Computed values

hydroxylated m-HfO₂(1̄11) (2.3 terminal OH/nm², 2.3 bridging OH/nm²), reaction OH* + aniline → NHPh* + H2O, in-plane cell area 1.31 nm², pressure of the gas 10 Pa | transition-state theory on ωB97M-V//r2SCAN+rVV10 (remark: r2SCAN+rVV10 missed its lab check on sticking probabilities; a lower path may exist; an unconfirmed saddle; with estimated vibrations) | Arrhenius activation energy of the reaction from the adsorbed state (250 °C) 1.36 eV | log10 of the rate constant of the reaction from the adsorbed state in s⁻¹ (250 °C) 0.7 | log10 of the reverse rate constant in s⁻¹ (250 °C) 8.8 | log10 of the reaction probability per collision (250 °C) -3.0
iridium (Fm3̄m, no. 225), freestanding 0.96-nm-thick (100)-oriented thin film, 5 atomic layers thick, [001] transport direction, T = 300 K | RPBE on rescaled r2SCAN geometries (remark: not checked against measurements) | ballistic conductance per width (Fermi level shifted by -0.2 eV) 21.4 G₀/nm | ballistic conductance per width (Fermi level shifted by -0.1 eV) 21.4 G₀/nm | ballistic conductance per width (Fermi level shifted by +0.1 eV) 21.7 G₀/nm | ballistic conductance per width (Fermi level shifted by +0.2 eV) 22.8 G₀/nm
D513 Cu2Al3(11-20) with one adsorbed Cl atom per cell, simulation cell covering 142 Å² of surface | r2SCAN (remark: not checked against measurements; a wider cell would probably scatter more) | fraction of reflected electrons that keep their in-plane wavevector 0.85 | fraction of electrons reflected into another band 0.12
gas-phase dissociative electron attachment e⁻ + iPrOH → iPr + OH⁻, parent molecule: isopropanol | PBE0-D3(BJ)//ωB97X-D3(BJ) (remark: not checked against measurements) | thermochemical threshold energy at 0 K 2.27 eV
the reaction cyclo[C(C(CH2)(CH3))CH(O)CHC(CH2)CHCH]* + O* → cyclo[C(C(CH2)2)CH(O)CHC(CH2)CHCH]* + OH* on Ru(0001) | harmonic transition-state theory on r2SCAN+rVV10//rev-vdW-DF2 (remark: the same calculation in rev-vdW-DF2 missed its lab check on barriers) | log10 of the forward rate constant in s⁻¹ (200 °C, per site at unit coverages) 0.8 | log10 of the forward rate constant in s⁻¹ (300 °C, per site at unit coverages) 2.9 | log10 of the forward rate constant in s⁻¹ (400 °C, per site at unit coverages) 4.5 | log10 of the backward rate constant in s⁻¹ (300 °C, per site at unit coverages) 3.6
clean Mo(110), ordered monolayer of the sulfonic acid C8H18O3S (R-SO3H → RSO3* + ½ H2, R = octyl) | r2SCAN+rVV10 on rev-vdW-DF2 geometries (remark: this kind of calculation missed its lab check) | packing density with the lowest energy per molecule (out of 3.58, 4.09 and 4.77) 4.77 molecules/nm²
zinc-blende AlAs (F-43m), B on As's site, charge -2, no free-carrier scattering, 1e20 defects/cm³ | PBEsol (partly with r2SCAN force constants) + T-matrix and Boltzmann transport (remark: the same calculation in r2SCAN missed its lab check on dopants that give free carriers; the defect's scattering is probably a little low) | lattice thermal conductivity at 300 K (with only the defect's force-constant change) 52.3 W/(m K)
gas-phase dissociative electron attachment e⁻ + C5Me5H → C10H15⁻ (SMILES [CH2]C1=C(C)C(C)C(C)=C1C) + H, parent molecule: pentamethylcyclopentadiene | r2SCAN-D4//ωB97X-D3(BJ) (remark: not checked against measurements) | thermochemical threshold energy at 0 K 2.98 eV
a-InGaZnO₄ (low density, 5.53 g/cc), O atom (bonded to 4 Ga at 1.89 to 2.07 Å), pristine structure from quench run 7 | r2SCAN with semicore states (remark: such values missed their lab check; a learned potential made the glass) | quadrupole coupling C_Q of ¹⁷O -2.25 MHz
gas-phase reaction HfCl4(SMe2) → HfCl4 + Me2S | a collision-limit estimate on r2SCAN-D4//PBE0-D3(BJ) (remark: not checked against measurements) | log10 of an upper bound on the high-pressure rate constant in s⁻¹ (200 °C) 9.9 | log10 of an upper bound on the high-pressure rate constant in s⁻¹ (300 °C) 11.3 | log10 of an upper bound on the high-pressure rate constant in s⁻¹ (400 °C) 12.2
gaseous Mo(N2), name: (dinitrogen)molybdenum | ωB97M-V//ωB97X-D3(BJ) | electronic energy of the quintet relative to the septet 0.68 eV
a-C:H (36 at.% H, C₉₆H₅₄), one NO molecule, solute at rest in its lowest-energy site in one amorphous cell, centred 2.84 Å from the nearest atom of the solute-free host, minimum solute–host separation r(N–H) = 2.58 Å | r2SCAN+rVV10 (remark: the glass is a bond-switching model; the search can miss sites where the gas takes an electron or reacts) | harmonic wavenumber of the guest with the glass held still (highest mode) 1860 cm-1 | harmonic wavenumber of the guest with the glass held still (2nd highest mode) 100 cm-1 | harmonic wavenumber of the guest with the glass held still (3rd highest mode) 90 cm-1 | harmonic wavenumber of the guest with the glass held still (4th highest mode) 60 cm-1 | harmonic wavenumber of the guest with the glass held still (5th highest mode) 40 cm-1
cobalt aluminide (Pm3̄m, no. 221) | RPBE on rescaled PBEsol geometries | bulk density of states at the Fermi level 0.374 states/(eV atom)
hcp-Os(0001)/hcp-Ru(0001) interface, bottom → top, ε_max = 0.6%, close-packed rows ∥ | PBEsol (remark: the same calculation in r2SCAN missed its lab check; an idealized interface) | work of adhesion (between the lower Os and the upper Ru) 6.55 J/m²
the reaction SiBr3I* → SiBr2I* + Br* on Si-terminated ZrSi2(021) (axes c < a < b) | r2SCAN+rVV10//rev-vdW-DF2 (remark: the same calculation in rev-vdW-DF2 missed its lab check; the path may rise further; only an estimate, as no saddle converged) | activation barrier from the adsorbed reactant 0.03 eV | energy of the transition state relative to the gas-phase reactant -0.64 eV
a 4-atom Mn cluster on W(110), lowest form found, unreacted with the surface | r2SCAN+rVV10 (remark: this method missed its lab check) | binding energy per atom against isolated adatoms (positive if bound) 0.19 eV | energy to detach one atom as an isolated adatom 0.32 eV | binding energy per atom against free atoms (positive if bound) 3.70 eV | energy to split into adsorbed clusters of 2 and 2 atoms 0.45 eV
SiClF adsorbed on Si-terminated IrSi(011) (axes b < a < c) | rev-vdW-DF2 | shortest bond from adsorbate Si to surface Ir 2.33 Å | F-Si bond length within the adsorbate 1.61 Å | Si-Cl bond length within the adsorbate 2.09 Å
fluorinated α-Al2O3(0001), with 15.3 bridging F per nm², band of the antisymmetric Al-F stretch of F bonded to two Al (mixed with the skeletal bend at Al bonded to three F and three O; the higher in wavenumber of 2 such; one mode per cell), slab model with a cell area of 1.4 nm² | PBEsol | mean length of the stretching bonds 1.813 Å
Tc + Pb system (two neutral atoms in free space), zero of energy at infinitely separated atoms, lowest electronic state obtained | scalar-relativistic LDA (remark: not checked against measurements; lacks spin-orbit coupling, which matters here) | interaction energy (1.8 Å apart) 6.926 eV | interaction energy (2 Å apart) 0.107 eV | interaction energy (2.2 Å apart) -2.781 eV | interaction energy (2.4 Å apart) -3.717 eV
an O vacancy in amorphous In-Ga-Zn oxide (In:Ga:Zn = 4:1:1), mean over O sites bonded to 1 In + 1 Ga + 2 Zn | r2SCAN (remark: a learned potential made the glass; not checked against measurements) | energy relative to the average O site (charge +2) 0.17 eV
wurtzite Al0.67Sc0.33N with Mg on 2.08% of the cation sites and Ti on 2.08% of the cation sites, stress-free, one quasi-random Al30Sc16TiMgN48 cell, single domain | LDA (remark: not checked against measurements) | elastic constant C11 305 GPa | elastic constant C12 160 GPa | elastic constant C13 141 GPa | elastic constant C33 174 GPa | elastic constant C44 102 GPa
β-Si3N4(0001) with 6.0 NH2 and 6.0 NH per nm², band of the wag of NH2 bonded to Mo and Si (mixed with the twist of NH2 bonded to Mo and Si; one mode per cell) at the reacting site after the step Mo(CO)6 → Mo(CO)5* + CO, 1.5 nm² cell | r2SCAN+rVV10 (remark: not checked against measurements; the product may have lower forms) | infrared intensity (per cell, field normal to the surface) 48 km/mol
molybdenum disilicide, [001]-oriented step edge on the (110) face, C11b structure, unreconstructed, one layer high, from the vicinal (530) surface with terraces 9.0 Å wide, mean over the Mo atoms with 8 neighbours within 3.13 Å | PBEsol | outward displacement from the bulk site (normal to the vicinal surface) -0.09 Å | mean change in its bond lengths from the bulk -1.0 % | centre of its occupied d states (relative to the Fermi level) -2.37 eV
Si(111), with one H on each top Si atom, etch step (*Si)3SiH + Cl2(g) → (*Si)2SiHCl + *SiCl (Cl2 breaking the Si-Si back bond), 1.15 nm² cell | rev-vdW-DF2//r2SCAN+rVV10 (remark: not checked against measurements) | adsorption energy before reaction (negative if bound) -0.25 eV | reaction energy (from the separated reactants to the product, at the best site found) -0.62 eV
α-cristobalite SiO2(101) with 4.9 single silanols per nm², reaction Al-O-H* + Hf(NMe2)4 → Al-O-Hf(NMe2)3* + HNMe2 (next cycle's ligand exchange; following O-H* + AlMe3 → O-AlMe2* + CH4 and then O-AlMe2* + H2O → O-AlMe(OH)* + CH4 and then O-AlMe(OH)* + H2O → O-Al(OH)2* + CH4; the grafted Al is bonded to one O and one OH of the surface), 1.63 nm² cell | r2SCAN+rVV10 (remark: not checked against measurements; other bonds change too) | reaction energy (from the separated reactants to the separated products) -0.70 eV | reaction energy (from the separated reactants to the adsorbed products, before desorption) -2.32 eV | desorption energy of the gaseous product 1.62 eV
vapor-phase elimination of atomic Cl from MgCl(SH) to give Mg(SH) | B2GP-PLYP-D3(BJ)//ωB97X-D3(BJ) (remark: not checked against measurements) | bond dissociation energy at 0 K 4.69 eV
clean NiAl(110), C atom (bonded to 3 H and N; one of 3 alike) of intact adsorbed NMe3, coverage = 1.08/nm2 | r2SCAN on r2SCAN+rVV10 geometries (remark: the hole is probably overscreened in this small cell) | Bader charge of C (with the core hole, counting its charge) -0.83 e | adsorbate's gain of Bader electrons with the core hole (which overstates the charge transfer) 0.32
free-standing (100) slab of monoclinic (P21/c) ZrO₂ with 6 cation layers, 3 H₂O adsorbed on each surface per 28 Å² cell | r2SCAN+rVV10 (remark: not checked against measurements) | mean bond length in cation layer 1 (counted from the surface, mean of both faces) 2.148 Å | mean bond length in cation layer 2 (counted from the surface, mean of both faces) 2.145 Å | mean bond length in cation layer 3 (counted from the surface, mean of both faces) 2.144 Å
Mn adatom on free-standing O-doped 1H-MoTe₂ monolayer (one upper-face Te replaced by O) | rev-vdW-DF2 on r2SCAN+rVV10 geometries (remark: the same calculation in r2SCAN+rVV10 missed its lab check) | binding energy (at its deepest site, against the free atom, positive if bound) 2.08 eV | energy relative to the free atom (at the transition state for passing through) -0.46 eV | energy relative to an adatom on the pristine sheet (at its deepest site) -1.50 eV | energy relative to an adatom on the pristine sheet (at the transition state for passing through) 0.11 eV
germanium-doped R3m InGaZnO₄ with a dopant concentration of 1.4×10²¹ cm⁻³ (11.1% of the indium sites), crystal with separate Ga and Zn layers, neutral dopants in a periodic supercell, undoped r2SCAN lattice parameters, without SOC | r2SCAN (remark: not checked against measurements) | Fermi level above the conduction band edge 1.343 eV
I/Cu(110) with 8.4 I atoms nm⁻² adsorbed on the originally clean surface, reaction HI(g) → I(surface) + 1/2 H2(g), in-plane supercell area: 0.72 nm2 | rev-vdW-DF2//r2SCAN+rVV10 (remark: r2SCAN+rVV10 missed its lab check; a rebuilt layer, which a real surface needn't reach) | mean reaction energy (from zero up to this coverage) -1.44 eV
an O vacancy with added 2 H near the interface of amorphous Al2O3 on amorphous In3GaZn2O8, 6.7 Å into the amorphous In3GaZn2O8 from interface 2 | HSE06 (remark: one site in one model; the passivant doesn't stay bonded at the defect; the defect moves or rebonds away from this site) | net spin moment (charge state +4) 0.00 μB